* tetragonal ZnBaAsF (P4/nmm), (102) surface plane, outermost layer ZnF, subsurface BaAs: r2SCAN meta-GGA out-of-plane displacement of outer fluorine atoms (positive away from the slab centre) 0.00 angstrom, out-of-plane displacement of outer zinc atoms (positive away from the slab centre) -0.37 angstrom